Simulation summary

We ran hybrid DFT (HSE06) on the (001) facet of inverse perovskite Ba$_{3}$OSi (3.7 Å thick layer) and found that its surface energy γ is 0.50 J/m².

We ran DD-r2SCANH on Nb$_{\mathrm{Si}}$ (site 2 of 2) in Y$_{2}$Si$_{2}$O$_{7}$ (yttrium pyrosilicate) (No. 11) (sublattice concentration 1/8) (remark: doubtful) and found that its calculated largest energy gap near the Fermi level is 4.225 eV.

When I$_{6}$KMnSb (No. 149) is calculated with MACE-MPA-0 (machine-learned potential), the cell volume per atom is 45.2 Å³/atom.

When Fe2CoGe (F-43m) is calculated with r2SCAN-L, the N(E) within ~0.4 eV of E$_{F}$ is 0.540 states/eV per atom, the DOS spin polarization near E$_{F}$ is 6.05 % and the largest atomic spin magnetic moment is 2.661 μ_B.

We ran GW (G0W0@r2SCAN) on C$_{\mathrm{Si}}$ in stannite Cu$_{2}$SiTe$_{4}$Zn (sublattice concentration 1/5) and found that its calculated gap between the highest occupied and lowest unoccupied levels is 0.468 eV.

When Sb$_{\mathrm{In}}$ in NaCl-type indium monotelluride (doped with 6.25% antimony) is calculated with r2SCAN-L (remark: doubtful: the k-mesh, or the interpolation on it, may be too coarse), the N(E) within ~0.4 eV of E$_{F}$ is 0.460 states/eV per atom.

We ran rVV10 on Fe$_{4}$Ge$_{3}$Mn (No. 229) and found that its C$_{44}$ is 116.9 GPa, its max. Γ phonon freq. (computed cell) is 300.5 cm-1, its largest atomic spin magnetic moment is 2.638 μ_B, its magnetocrystalline anisotropy energy (MAE, easy axis positive) is 0.000 meV per atom, its magnetocrystalline anisotropy constant K (K > 0 for an easy axis) is 0.000 MJ/m³ and its local orbital moment on the most magnetic species is 0.024 μ_B.

When neutral Hg$_{\mathrm{i}}$ in CdHg$_{2}$Te$_{6}$Zn$_{3}$ (No. 8) (simulation box of 36 atoms) is calculated with r2SCANh, the calculated largest energy gap near the Fermi level is 0.942 eV and the calculated gap between the highest occupied and lowest unoccupied levels is 0.942 eV.

When Al$_{8}$CuRhTi$_{2}$ (No. 123) is calculated with v2-sregTM, the N(E) within ~0.4 eV of E$_{F}$ is 0.532 states/eV per atom.

When Mg substituting for V in V2AlC MAX phase (P63/mmc) (1 in 16) is calculated with r2SCAN+rVV10, the N(E) within ~0.4 eV of E$_{F}$ is 0.502 states/eV per atom.

When the (11$\bar{2}$0) facet of F$_{6}$RaSn (No. 148) (11.3 Å thick layer) is calculated with HISS+SOC, the calculated energy gap is 8.58 eV.

We ran OFR2 on Bi$_{\mathrm{Sc}}$ (12-fold site) in AsSc$_{3}$Te (No. 11) (sublattice concentration 1/18) (remark: doubtful: it includes the strain energy of another functional's geometry) and found that its energy of substitution is 0.58 eV.

When Cd$_{\mathrm{Zn}}$ in lithium niobate-type zinc metagermanate (sublattice concentration 1/8) is calculated with DFT (r2SCAN), the a-axis length is 5.051 Å, the unit-cell parameter c is 13.04 Å, the mean distance between the dopant and its 3 nearest neighbours is 2.110 Å and the atomic volume change ΔΩ/Ω$_{0}$ is 1.283 %.

We ran DFT (LDA) on the (100) surface of AgTaO3 (P4/mbm) (5.5 Å film) and found that its IP is 6.41 eV.

We ran r2SCAN+D3(BJ) on W4ReS9Te (Cm, no. 8) and found that its theoretical density is 7.824 g/cc, its mean distance to the closest neighbouring atom is 2.416 Å, its a-axis length is 18.09 Å, its cell length b is 3.232 Å, its unit-cell parameter c is 9.737 Å and its angle β between the conventional lattice vectors a and c is 94.04 deg.

We ran optPBE-vdW on a neutral Zr vacancy (site 1 of 3) in Zr5Ge3 (Fmmm) (32-atom cell, Ge-rich) (remark: doubtful: it includes the strain energy of another functional's geometry) and found that its formation energy E$_{f}$ is 0.98 eV.